Calculated properties

When Ni solute in Si2W [I4/mmm] (rich limits from the elemental reference phases or the onset of spontaneous vacancy formation, neglecting secondary compound phases) is calculated with RPBE on r2SCAN geometries (remark: the same calculation in r2SCAN missed its lab check; may not be converged with the cell's size; this route is in doubt), the activation energy for W-vacancy-mediated diffusion at equilibrium under W-rich conditions, referenced to the most stable site is 9.98 eV, the equilibrium activation energy for diffusion by the Si vacancy mechanism, relative to its most stable site (W-rich limit) is 2.20 eV, the equilibrium activation energy for diffusion by the W vacancy mechanism, relative to its most stable site (Si-rich limit) is 7.97 eV and the activation energy for Si-vacancy-mediated diffusion at equilibrium under Si-rich conditions, referenced to the most stable site is 2.92 eV.